Crystal; Symmetry; System; Theory; Remark; Result
NbRu2Ti; #225; -; SCAN; doubtful; average DOS within approximately ±0.2 eV of the Fermi level 0.904 states/eV per atom
Ba2O6SbZn; #225; lattice fixed to that of Ba2MgSbO6; vdW-DF2; -; average DOS within approximately ±0.2 eV of the Fermi level 0.962 states/eV per atom
I2K2LiORb; #107; -; SCAN+rVV10; doubtful; orientationally averaged effective hole mass (harmonic average) 1.722 m₀
B2GaLuO6; #148; -; mBJ; -; orientationally averaged effective hole mass (harmonic average) 2.148 m₀
As2BaCrCu; #119; -; DFT (PBEsol); -; cell volume per atom 21 Å³ per atom
HfSe6Ti2; #148; -; r2SCAN+D3(BJ)-ATM; -; formation enthalpy -1.4 eV/atom
AgAuCu2; #139; -; PET-MAD-S 1.6 (machine-learned potential); -; "shear modulus (VRH average) 36.95 GPa; Hill-averaged Young's modulus 100.8 GPa; c11 177.6 GPa; c12 96.76 GPa; c13 113.0 GPa; c33 128.0 GPa"
Cd2CsNa2O4Rb; #8; -; MACE-MPA-0 (machine-learned potential); -; formation enthalpy -1.3 eV/atom
Be3Se4Zn; #38; -; vdW-DF2; -; computed min. direct gap 2.399 eV
As4CdLi4Mg2Zn; #121; -; MACE-MPA-0 (machine-learned potential); -; "shear modulus (VRH average) 31.09 GPa; Hill-averaged Young's modulus 78.60 GPa; highest Γ-point phonon frequency of the simulation cell 338.9 cm^-1; E_mix (ref. Li2MgZnAs2 and Li2MgCdAs2, both P-4m2) -0.413 meV/atom; ν (Hill average) 0.264; polycrystalline P-wave velocity 5.004 km/s"
Br3CdCl3RbSb; #1; -; optB88-vdW; doubtful: it includes the strain energy of another functional's geometry; E_mix (ref. RbCdSbCl6 and RbCdSbBr6, both P312) -2.463 meV/atom
CsHgNaSe2; #119; -; WC; -; computed min. direct gap 0.524 eV
TiRhCuAl; F-43m; -; DFT (PBEsol); -; compression modulus 179 GPa
AgAl2Pd; #225; -; DFT (PBEsol); -; "Drude ħω_p (rms average over x, y and z) 7.575 eV; ⟨ρλ⟩ (orientational average) 10.68 10⁻¹⁶ Ω m²; ν (Hill average) 0.369"
Co2LaMgP2; #164; -; N12; -; computed energy gap 0.0 eV
PbSSeSn; #160; -; DFT-LDA; -; computed min. direct gap 0.244 eV